Calculated properties

diamond cubic Si (Fd-3m), interstitial Cd, charge +1, spin 1/2, about Td symmetry, nucleus: Si with 4 Si at 2.34 to 2.47 Å and 1 Cd at 2.54 Å, 2.54 Å from the atom with the most spin, mean of 4 alike by r²SCAN on HSE06 geometries (remark: this charge is never the stable one; probably depends on the cell's size) => site spin magnetisation (Voronoi-cell integration) 0.024 electrons
4H-SiC, point defect F<sub>C</sub>, 4H polytype, charge 0, spin 1/2, on the quasi-cubic site of C, about Cs symmetry, nucleus: Si with 4 C at 1.87 to 1.89 Å, 3.33 Å from the atom with the most spin by DD-PBE0 on HSE06 geometries => site spin magnetisation (Voronoi-cell integration) 0.019 electrons